Simulation summary

According to r2SCAN, LaRu2Si2 (I4/mmm, no. 139) has a colour parameter L* of 74, a redness (a*) of -2, a CIE b* of 10 and a C* value in CIELAB color space of 10.